First-principles data

[PBE0] ScInGaAlAs₄ (Pm, no. 6): calculated band gap = 2.03 eV